r2SCAN+rVV10 gives the reaction [C4H9S]* + AlCl3 → Cl* + [C4H9S]AlCl2* at a full inhibitor layer of butanethiol (bound by BuSH → C4H9S* + ½ H2; 5.7 per nm²), less one molecule per cell, on clean (0001) facet of Ru (surface cell area 1.57 nm²) (remark: an unconfirmed saddle) a reacting Al–S bond distance at the saddle point of 2.36 angstrom, a reacting Al–Cl bond distance at the saddle point of 2.96 angstrom and a reacting Cl–Ru bond distance at the saddle point of 2.60 angstrom.